Computed values

At the ωB97M-V//ωB97X-D3(BJ) level, the gas-phase dissociation MgCpCl → MgCp + Cl (remark: not checked against measurements) shows a bond dissociation energy at 0 K of 4.98 eV.
According to hybrid DFT (HSE06), Zn on Si's site next to interstitial Ni in diamond cubic Si (Fd-3m) (charge 0, spin 1, about C3v symmetry, nucleus: Zn with 4 Si at 2.26 to 2.52 Å and 1 Ni at 2.30 Å, part of the defect, 2.3 Å from the atom with the most spin) (remark: the ground state is unsure) has a ⁶⁷Zn quadrupolar coupling constant C<sub>Q</sub> of -45.6 MHz, an asymmetry of the EFG tensor of 0.00, a net unpaired spin inside the atomic Voronoi polyhedron of 0.164 electrons, a p-orbital spin population in the atom's PAW sphere of 0.072 electrons and a d-orbital spin population in the atom's PAW sphere of -0.001 electrons.